With r2SCAN+rVV10, we obtain for Bi(0001)/ZrO2-terminated BaZrO3(001) an equilibrium interfacial distance d0 of 3.15 Å.

With r2SCAN+rVV10, we obtain for the Ta(110) [Im-3m]/PrCuS2(001) [P2_1/c] interface (remark: this method failed a lab check: work of separation) an interface separation energy of 2.42 J m-2.

With r2SCAN+rVV10 with HSE06 band edges, we obtain for a Xe(110) [Fm-3m]/SiB3(010) [Imma] heterostructure a valence band discontinuity ΔEv (positive if higher in Xe) of -1.41 eV and a conduction band discontinuity ΔEc (positive if higher in Xe) of 3.37 eV.

With r2SCAN+rVV10 with HSE06 band edges, we obtain for a HfO2(100) [P4_2/nmc]/Ca2Ta2O7(110) [Fd-3m] heterostructure, coincidence cell 3 a valence band discontinuity ΔEv (positive if higher in HfO2) of -1.72 eV and a conduction band discontinuity ΔEc (positive if higher in HfO2) of 0.870 eV.

With r2SCAN+rVV10, we obtain for the ZnGa2Se4(001) [I-4]/BaO(100) [Fm-3m] interface, coincidence cell 2 an interface separation energy of 1.40 J m-2, a minimum distance across the interface d_min of 1.84 Å and an interface dipole of 2.38 eV.

With r2SCAN+rVV10, we obtain for the CoPt(100) [P4/mmm]/SiC(110) [F-43m] interface (remark: this method failed a lab check: work of separation) an interface separation energy of 3.44 J m-2.

Calculations on the HfN(100) [Fm-3m]/TiN(100) [Fm-3m] interface, coincidence cell 2 with r2SCAN+rVV10 yield an interface separation energy of 1.53 J m-2, a minimum distance across the interface d_min of 2.31 Å and a work function of HfN minus that of TiN of -0.590 eV.

With r2SCAN+rVV10, we obtain for the V3B4(112) [Immm]/Bi2Se3(0001) [R-3m] interface (remark: this method failed a lab check: work of separation) an interface separation energy of 1.10 J m-2.